First-principles data

At the DFT-LDA level, Ga3PAsSb [Cm] (remark: doubtful: the gap is so narrow that the bands may be inverted) shows an electron effective mass of 0.03 m_e.
According to CHGNet 0.3.0 (machine-learned potential), ZrMoP [P-62m] (-0.8% biaxial strain in the (0001) plane) has a V/N of 16.1 Å^3/atom.
According to EAM (force field), NiAg2Cu4 [I4mm] (remark: doubtful: it relaxed to a cell whose proportions differ from the given one's by over 8%) has an elastic stiffness c44 of 61.79 GPa.
At the DFT (PBE) level, WMoSe3Te [P3m1] (+2% biaxial strain in the (0001) plane) (remark: doubtful: the gap is so narrow that the bands may be crossed or inverted) shows a calculated min. direct gap of 0.570 eV.
According to PET-OMat-S (machine-learned potential), MnVO3 [R-3] has a V/N of 11.1 Å^3/atom.
According to rSCAN, ζ′-Ag2Ga (at 1.5 GPa) (remark: doubtful) has a total DOS at the Fermi energy of 0.340 states/eV per atom.
At the DFT (PBE) level, Ga7P4Sb3 [Cm] shows a min. Sb–1NN distance of 2.609 Å and a maximum first-shell Sb–neighbour separation r_max of 2.685 Å.
At the DFT (PBEsol) level, HfNb2TiO8 [Cmm2] shows a maximum first-shell Nb–neighbour separation r_max of 2.032 Å.
According to DFT (PBEsol), LaSO [Cmce] (+0.75% uniaxial strain along [100]) has a ΔE vs. the undeformed cell of 0.370 meV/atom and a uniaxial normal stress (compression negative) of 0.847 GPa.
According to DFT (PBEsol), Cu2AuSn [Fm-3m] has a formation energy from the elements of -0.01 eV per atom.
According to DFT (PBE), Ti3AlB [Pm-3m] (on the lattice of Ti3AlC) has an average nearest-neighbor distance of 2.263 Å and a mean B-site bond distance (CN = 6) of 2.090 Å.
According to DFT-LDA, TiSi [Cmmm] (+2% biaxial strain in the (001) plane) has a density of states N(E) averaged over approximately EF ± 0.2 eV of 0.556 states/eV per atom, a ΔE vs. the undeformed cell of 7.616 meV/atom and a mean in-plane stress σ∥ (positive = tensile) of 4.241 GPa.
At the PBE+D3(BJ) level, Ta2PdS6 [C2/m] (+3% uniaxial strain along [010]) shows a density of states N(E) averaged over approximately EF ± 0.2 eV of 0.094 states/eV per atom, a ΔE vs. the undeformed cell of 8.742 meV/atom and a uniaxial normal stress (compression negative) of 5.143 GPa.
According to DFT-LDA, Ge2Si [Pmn21] has a cell length a of 3.922 Å, a b of 11.78 Å, a c of 5.531 Å, a theoretical density of 4.508 g/cc, an average nearest-neighbor distance of 2.389 Å and a min. Ge–1NN distance of 2.379 Å.
According to r2SCAN meta-GGA, SnGeSi [P3m1] has a cell length a of 4.176 Å, a c of 20.44 Å, a theoretical density of 4.721 g/cc and an average nearest-neighbor distance of 2.484 Å.
At the PBE+D3(BJ) level, Ge2SiN4 [Cc] (-1.5% biaxial strain in the (001) plane, other dimensions held) (remark: doubtful) shows a hole effective mass mh* harmonically averaged over directions of 1.387 m_e.